First-principles data

At the TASK level, tetragonal SrRu2BGe2 (space group P4/mmm, No. 123) shows a near-Fermi-level density of states (DOS, window half-width ≈ 0.4 eV) of 0.334 states/eV per atom.
According to N12, a phosphorus substitutional on tellurium (next to 2 Cu and 2 Zr) in monoclinic Cu2ZrTe3 (space group C2/m, No. 12) (1 in every 12 substituted) has a near-Fermi-level density of states (DOS, window half-width ≈ 0.4 eV) of 0.278 states/eV per atom.
According to r2SCAN, neutral zirconium on the palladium site (site 2 of 5) in tetragonal ZrPd14In (space group P4/mmm, No. 123) (32 atoms/cell) has a near-Fermi-level density of states (DOS, window half-width ≈ 0.4 eV) of 0.801 states/eV per atom.
According to WC, a neutral gallium-site vacancy (site 1 of 2) in orthorhombic ordered In0.5Ga0.5Sb (space group C222, No. 21) (36 atoms/cell) has a near-Fermi-level density of states (DOS, window half-width ≈ 0.4 eV) of 0.436 states/eV per atom.